Simulation summary

Calculations on a substitutional In impurity at the vanadium site in CV2 (space group #164) (substituted fraction x = 1/18) with mBEEF (remark: doubtful: it includes the strain energy of another functional's geometry) yield a substitution energy of 3.45 eV. With r2SCAN, we obtain for a substitutional Cr impurity at the vanadium site in BaVS2O8 (space group #148) (substituted fraction x = 1/4) a substitution energy of 1.24 eV. Calculations on a substitutional Ag impurity at the Rh site in YRhBi2 (space group #12) (substituted fraction x = 1/8) with HSE06 (remark: doubtful: the cells may differ in a second way, such as a distortion that only some of them made, so their differences needn't come from the stated change) yield a substitution energy of 0.72 eV. Calculations on a substitutional As impurity at the Se site (next to 2 Pd and 1 Sn) in PdSnSe4 (space group #12) (substituted fraction x = 1/24) with vdW-DF-cx (remark: doubtful: it includes the strain energy of another functional's geometry) yield a substitution energy of 0.72 eV. With r2SCAN, we obtain for a substitutional Br impurity at the Te site (next to 3 Hf) in a sheet of Hf2TiSe2Te4 (substituted fraction x = 1/12) a substitution energy of -0.93 eV. Calculations on a substitutional As impurity at the Au site in A15 Ta3Au (substituted fraction x = 1/8) with PBEsol yield a substitution energy of -0.65 eV. Calculations on a substitutional Sb impurity at the Te site (site 1 of 2) in YSc2In3Te6 (space group #12) (substituted fraction x = 1/18) with SG4 yield a substitution energy of 0.81 eV. With MACE-MPA-0 (machine-learned potential), we obtain for a substitutional Ga impurity at the Si site in Ti4Si2CN (space group #164) (substituted fraction x = 1/8) a substitution energy of 0.12 eV. Calculations on a substitutional Nb impurity at the vanadium site in Ba2VS4 (space group #139) (substituted fraction x = 1/5) with PBEsol yield a substitution energy of -1.03 eV. Calculations on Zn substituting for Si in Y2Pd5Si2 (space group P4/mmm) (1 in 8) with r2SCAN yield a substitution energy of 1.10 eV. With PBEsol, we obtain for a substitutional Ta impurity at the Hf site in HfRu3C (space group #221) (substituted fraction x = 1/8) a substitution energy of 1.00 eV. Calculations on a substitutional Ba impurity at the La site in Rb2LaOsO6 (space group #225) (substituted fraction x = 1/4) with SevenNet-l3i5 (machine-learned potential) yield a substitution energy of 3.28 eV. With HSE06, we obtain for a substitutional Rh impurity at the Co site in CaCo2SiP (space group #107) (substituted fraction x = 1/10) (remark: doubtful: it includes the strain energy of another functional's geometry) a substitution energy of -1.34 eV. Calculations on Pt substituting for Ru in MgLa4Ru (space group F-43m) (1 in 4) with r2SCAN yield a substitution energy of -1.80 eV. Calculations on In substituting for Ti in TiS (space group P63/mmc) (1 in 18) with PBEsol yield a substitution energy of 4.46 eV. With PBEsol, we obtain for a substitutional Au impurity at the Mg site in ordered Cs0.5Rb0.5MgBi (space group #99) (substituted fraction x = 1/8) a substitution energy of 1.17 eV. With WC, we obtain for a substitutional Zr impurity at the Ca site in CaRhAl5 (space group #123) (substituted fraction x = 1/4) (remark: doubtful: it includes the strain energy of another functional's geometry) a substitution energy of -1.28 eV. With LDA, we obtain for a substitutional Zr impurity at the Hf site in MgHfBi (space group #139) (substituted fraction x = 1/10) (remark: doubtful: it includes the strain energy of another functional's geometry) a substitution energy of -0.34 eV. With PET-OMat-S (machine-learned potential), we obtain for Bi substituting for Y (12-fold site) in Y8Te (space group P-62m) (1 in 24) a substitution energy of -0.77 eV. Calculations on a substitutional Br impurity at the Se site (next to 3 W) in TaWS2Se2 (space group #160) (substituted fraction x = 1/8) with PET-MAD-S 1.6 (machine-learned potential) (remark: doubtful: it includes the strain energy of another functional's geometry) yield a substitution energy of 0.94 eV. With HSE06, we obtain for a substitutional P impurity at the Se site (next to 1 Pt and 2 Sn) in Sn2PtSe6 (space group #12) (substituted fraction x = 1/18) (remark: doubtful: it includes the strain energy of another functional's geometry) a substitution energy of 1.89 eV. With r²SCAN+SOC, we obtain for a substitutional Cl impurity at the S site in Sc5Sb3S (space group #162) (substituted fraction x = 1/6) (remark: doubtful: it includes the strain energy of another functional's geometry) a substitution energy of 0.80 eV. With r2SCAN, we obtain for a substitutional N impurity at the C site (site 4 of 4) in Hf5Ta2C7 (space group #12) (substituted fraction x = 1/21) (remark: doubtful) a substitution energy of -1.83 eV. Calculations on P substituting for O in AgAlO2 (space group P63/mmc) (1 in 16) with SCAN (remark: doubtful: it includes the strain energy of another functional's geometry) yield a substitution energy of 6.69 eV. With PBEsol, we obtain for a substitutional Ag impurity at the Nb site (5-fold site) in Ba2Nb5O9 (space group #123) (substituted fraction x = 1/10) a substitution energy of 3.86 eV. With LDA, we obtain for Sc substituting for Mo (site 1 of 2) in δ-MoN (space group P63mc) (1 in 16) (remark: doubtful: it includes the strain energy of another functional's geometry) a substitution energy of -2.10 eV. With PBEsol+D3(BJ), we obtain for a substitutional I impurity at the Te site in Ga2S2Te (space group #109) (substituted fraction x = 1/6) (remark: doubtful: it includes the strain energy of another functional's geometry) a substitution energy of 0.52 eV. With r2SCAN, we obtain for a substitutional Au impurity at the Cu site (next to 8 Al and 4 Pt) in Pt3Cu2Al3 (space group #99) (substituted fraction x = 1/8) a substitution energy of -0.31 eV. Calculations on a substitutional P impurity at the S site (site 1 of 4) in ordered GaTe0.125Se0.375S0.5 (space group #6) (substituted fraction x = 1/8) with N12 (remark: doubtful: it includes the strain energy of another functional's geometry) yield a substitution energy of 1.53 eV. Calculations on a substitutional Te impurity at the Se site (site 2 of 3) in HfPt2S3Se3 (space group #156) (substituted fraction x = 1/12) with HSE06+D3(BJ) (remark: doubtful: it includes the strain energy of another functional's geometry) yield a substitution energy of 1.02 eV. With PET-OMat-S (machine-learned potential), we obtain for a substitutional Au impurity at the Ag site in Ag2HgSnSe2Te2 (space group #5) (substituted fraction x = 1/8) a substitution energy of 0.28 eV. Calculations on a substitutional Ge impurity at the Sb site in half-Heusler ZrRuSb (substituted fraction x = 1/8) with SG4 yield a substitution energy of 0.89 eV.